First-principles data

## IGZO (InGaZnO<sub>4</sub>) (space group P2/m), nearest-neighbor Li<sub>Zn</sub>–F<sub>O</sub> pair, ordered cations, ground-state configuration in each charge state
HSE results
remark: the supercell may bias an open shell's anisotropy; not checked against measurements
change in formation energy at a hydrostatic volume change of -1.5% (charge +2, Fermi level at the valence band top): 98 meV
change in formation energy at a hydrostatic volume change of +1.5% (charge +2, Fermi level at the valence band top): -105 meV
change in formation energy at -2% biaxial strain in the (001) plane (charge +2, Fermi level at the valence band top): -106 meV
change in formation energy at -1% strain under uniaxial stress along [100] (charge +2, Fermi level at the valence band top): 2 meV
change in formation energy at +1% strain under uniaxial stress along [100] (charge +2, Fermi level at the valence band top): -5 meV

## w-aluminum nitride, Si<sub>N</sub>, most stable geometry for each charge state
HSE results
remark: not checked against measurements
change in formation energy at a hydrostatic volume change of -1.5% (charge -1, Fermi level at the valence band top): 392 meV
change in formation energy at a hydrostatic volume change of +1.5% (charge -1, Fermi level at the valence band top): -387 meV
change in formation energy at -2% biaxial strain in the (001) plane (charge -1, Fermi level at the valence band top): 957 meV
change in formation energy at +2% biaxial strain in the (001) plane (charge -1, Fermi level at the valence band top): -990 meV
change in formation energy at -1% strain under uniaxial stress along [100] in the most favourable orientation (charge -1, Fermi level at the valence band top): 173 meV
change in formation energy at +1% strain under uniaxial stress along [100] in the most favourable orientation (charge -1, Fermi level at the valence band top): -181 meV

## zinc-blende Si<sub>0.5</sub>Ge<sub>0.5</sub> (space group F-43m), Co<sub>i</sub>, alloy with ordered site occupancies, energetically preferred defect structure taken separately for each charge
HSE results
remark: not checked against measurements
change in formation energy at a hydrostatic volume change of -1.5% (charge +1, Fermi level at the valence band top): 47 meV
change in formation energy at a hydrostatic volume change of +1.5% (charge +1, Fermi level at the valence band top): -44 meV
change in formation energy at -2% biaxial strain in the (001) plane (charge +1, Fermi level at the valence band top): 181 meV
change in formation energy at +2% biaxial strain in the (001) plane (charge +1, Fermi level at the valence band top): 97 meV
change in formation energy at -1% strain under uniaxial stress along [110] (charge +1, Fermi level at the valence band top): 90 meV
change in formation energy at +1% strain under uniaxial stress along [110] (charge +1, Fermi level at the valence band top): 23 meV

## alpha-Al2O3 (space group R-3c), As on O's site, in its lowest form at each charge
HSE results
remark: the supercell may bias an open shell's anisotropy; not checked against measurements
change in formation energy at a hydrostatic volume change of -1.5% (charge 0): 477 meV
change in formation energy at a hydrostatic volume change of +1.5% (charge 0): -469 meV
change in formation energy at -2% biaxial strain in the (001) plane (charge 0): 1045 meV
change in formation energy at +2% biaxial strain in the (001) plane (charge 0): -1064 meV
change in formation energy at -1% strain under uniaxial stress along [100] in the most favourable orientation (charge 0): 174 meV
change in formation energy at +1% strain under uniaxial stress along [100] in the most favourable orientation (charge 0): -210 meV

## wurtzite gallium nitride, nearest-neighbor B<sub>Ga</sub>–As<sub>N</sub> pair, most stable geometry for each charge state
HSE results
remark: not checked against measurements
change in formation energy at a hydrostatic volume change of -1.5% (charge 0): 81 meV
change in formation energy at a hydrostatic volume change of +1.5% (charge 0): -81 meV
change in formation energy at -2% biaxial strain in the (001) plane (charge 0): 176 meV
change in formation energy at +2% biaxial strain in the (001) plane (charge 0): -179 meV
change in formation energy at -1% strain under uniaxial stress along [100] in the most favourable orientation (charge 0): -10 meV
change in formation energy at +1% strain under uniaxial stress along [100] in the most favourable orientation (charge 0): -50 meV

## zircon-type hafnium silicate, Mn<sub>Hf</sub>, most stable geometry for each charge state
HSE results
remark: the supercell may bias an open shell's anisotropy; not checked against measurements
change in formation energy at a hydrostatic volume change of -1.5% (charge -1, Fermi level at the valence band top): -87 meV
change in formation energy at a hydrostatic volume change of +1.5% (charge -1, Fermi level at the valence band top): 68 meV
change in formation energy at -2% biaxial strain in the (001) plane (charge -1, Fermi level at the valence band top): -410 meV
change in formation energy at +2% biaxial strain in the (001) plane (charge -1, Fermi level at the valence band top): 274 meV
change in formation energy at -1% strain under uniaxial stress along [100] in the most favourable orientation (charge -1, Fermi level at the valence band top): -110 meV
change in formation energy at +1% strain under uniaxial stress along [100] in the most favourable orientation (charge -1, Fermi level at the valence band top): 48 meV

## HfO2 (space group Pca21), N on O's site next to Ti on Hf's site, in its lowest form at each charge
HSE results
remark: not checked against measurements
change in formation energy at a hydrostatic volume change of -1.5% (charge +3, Fermi level at the valence band top): 17 meV
change in formation energy at a hydrostatic volume change of +1.5% (charge +3, Fermi level at the valence band top): -41 meV
change in formation energy at -2% biaxial strain in the (001) plane (charge +3, Fermi level at the valence band top): 45 meV
change in formation energy at +2% biaxial strain in the (001) plane (charge +3, Fermi level at the valence band top): -102 meV
change in formation energy at -1% strain under uniaxial stress along [100] (charge +3, Fermi level at the valence band top): 21 meV
change in formation energy at +1% strain under uniaxial stress along [100] (charge +3, Fermi level at the valence band top): -28 meV

## zinc-blende gallium phosphide (space group F-43m), Ge<sub>P</sub>, most stable geometry for each charge state
HSE results
remark: not checked against measurements
change in formation energy at a hydrostatic volume change of -1.5% (charge 0): 56 meV
change in formation energy at a hydrostatic volume change of +1.5% (charge 0): -56 meV
change in formation energy at -2% biaxial strain in the (001) plane in the most favourable orientation (charge 0): 16 meV
change in formation energy at +2% biaxial strain in the (001) plane in the most favourable orientation (charge 0): -142 meV
change in formation energy at -1% strain under uniaxial stress along [110] in the most favourable orientation (charge 0): -20 meV
change in formation energy at +1% strain under uniaxial stress along [110] in the most favourable orientation (charge 0): -40 meV

## diamond cubic Si (space group Fd-3m), Al on Si's site next to Ga on Si's site, in its lowest form at each charge
HSE results
change in formation energy at a hydrostatic volume change of -1.5% (charge -1, Fermi level at the valence band top): 83 meV
change in formation energy at a hydrostatic volume change of +1.5% (charge -1, Fermi level at the valence band top): -84 meV
change in formation energy at -2% biaxial strain in the (001) plane in the most favourable orientation (charge -1, Fermi level at the valence band top): 12 meV
change in formation energy at +2% biaxial strain in the (001) plane in the most favourable orientation (charge -1, Fermi level at the valence band top): -334 meV
change in formation energy at -1% strain under uniaxial stress along [110] in the most favourable orientation (charge -1, Fermi level at the valence band top): -73 meV
change in formation energy at +1% strain under uniaxial stress along [110] in the most favourable orientation (charge -1, Fermi level at the valence band top): -98 meV

## alpha-molybdenum disilicide, Sb<sub>Si</sub>
GGA-PBEsol results
remark: not checked against measurements
change in formation energy at a hydrostatic volume change of -1.5%: 193 meV
change in formation energy at a hydrostatic volume change of +1.5%: -186 meV
change in formation energy at -2% biaxial strain in the (001) plane: 463 meV
change in formation energy at +2% biaxial strain in the (001) plane: -418 meV
change in formation energy at -1% strain under uniaxial stress along [100]: 79 meV
change in formation energy at +1% strain under uniaxial stress along [100]: -84 meV

## zinc-blende InP (space group F-43m), Cu on In's site, in its lowest form at each charge
HSE results
change in formation energy at a hydrostatic volume change of -1.5% (charge -2, Fermi level at the valence band top): -107 meV
change in formation energy at a hydrostatic volume change of +1.5% (charge -2, Fermi level at the valence band top): 98 meV
change in formation energy at -2% biaxial strain in the (001) plane in the most favourable orientation (charge -2, Fermi level at the valence band top): -286 meV
change in formation energy at +2% biaxial strain in the (001) plane in the most favourable orientation (charge -2, Fermi level at the valence band top): -136 meV
change in formation energy at -1% strain under uniaxial stress along [110] in the most favourable orientation (charge -2, Fermi level at the valence band top): -135 meV
change in formation energy at +1% strain under uniaxial stress along [110] in the most favourable orientation (charge -2, Fermi level at the valence band top): -34 meV

## CsCl-type nickel monoaluminide, Pt<sub>Ni</sub>
GGA-PBEsol results
remark: not checked against measurements
change in formation energy at a hydrostatic volume change of -1.5%: 96 meV
change in formation energy at a hydrostatic volume change of +1.5%: -90 meV
change in formation energy at -2% biaxial strain in the (001) plane: 93 meV
change in formation energy at +2% biaxial strain in the (001) plane: -78 meV
change in formation energy at -1% strain under uniaxial stress along [100]: 14 meV
change in formation energy at +1% strain under uniaxial stress along [100]: -12 meV